Na$_2$LuMoO$_4$(PO$_4$) (Ibca), holmium substitutional on sodium
functional: r²SCAN with HSE06 band edges
remark: further charges may be stable
N<sub>unpaired</sub> (excluding 4f, q = +2): 0.00
N<sub>unpaired</sub> (excluding 4f, q = +1): 1
N<sub>unpaired</sub> (excluding 4f, q = 0): 2

ZnO<sub>0.031</sub>S<sub>0.969</sub> (F-43m, #216), random alloy
functional: HSE06 hybrid DFT
calculated band-gap energy (incl. SOC): 3.13 eV
calculated bowing parameter b of the energy gap: 6.52 eV

Sr<sub>5</sub>Ga<sub>6</sub>O<sub>14</sub> (P2<sub>1</sub>/c, #14), point defect F<sub>O</sub>, 4e site, x = 0.11, y = 0.72, z = 0.91, in the growth limit that most favours the defect
functional: r²SCAN with HSE06 band edges
energy of defect formation with the Fermi level at the gap centre: 0.40 eV

Fe3PdN (Pm-3m), (100) surface, ending in FePd over Fe2N and, on the other side, ending in Fe2N over FePd
functional: r2SCAN meta-GGA
mean E<sub>surf</sub>: 1.79 J/m²
mean surface stress (f<sub>xx</sub> + f<sub>yy</sub>)/2 (tension positive): 2.1 N/m